crystal  symmetry  functional  result
Mg3Yb4H14  P-62m  r2SCAN meta-GGA  electron mass (in the ab plane) 1.3 m_e; electron mass (along c) 0.58 m_e
C3H4KN3O4  C2/m  r2SCAN+rVV10  electron mass (at 25° from [101]) 2.1 m_e; electron mass (along [10−1]) 13 m_e; electron mass (along b) 16 m_e
Cd2LaNaO4  I4/mmm  r2SCAN meta-GGA  electron mass (in the ab plane) 0.22 m_e; electron mass (along c) 0.20 m_e
Rb2Mg3GeP4  C222  r2SCAN+rVV10  electron mass (along a) 0.33 m_e; electron mass (along c) 0.34 m_e; electron mass (along b) 9.7 m_e
Li3Cu2F7  Cmc21  r2SCAN meta-GGA  electron mass (along b) 13 m_e; electron mass (along c) 16 m_e
PuTl4O5  I4/m  r2SCAN meta-GGA  electron mass (in the ab plane) 12 m_e; electron mass (along c) 2.8 m_e
ZnCoKH6  P312  r2SCAN meta-GGA  electron mass (in the ab plane) 1.2 m_e; electron mass (along c) 1.5 m_e
ordered Rb0.5K0.5ZnAs0.5P0.5  P3m1  r2SCAN+rVV10  electron mass (in the ab plane) 0.12 m_e; electron mass (along c) 0.28 m_e
RhNaRb2H6  P-3m1  r2SCAN meta-GGA  electron mass (in the ab plane) 1.0 m_e; electron mass (along c) 1.1 m_e
Co2TeO3F2  Pnma  r2SCAN+U  electron mass (along a) 3.4 m_e; electron mass (along b) 3.6 m_e; electron mass (along c) 9.3 m_e
MnPb2BaCl8  P2/m  r2SCAN+U+rVV10  electron mass (along b) 0.41 m_e; electron mass (at 13° from c) 1.0 m_e; electron mass (at 13° from the normal to the bc plane) 4.9 m_e
Ga2TeSe2  I4_1md  r2SCAN+rVV10  electron mass (in the ab plane) 0.39 m_e; electron mass (along c) 0.42 m_e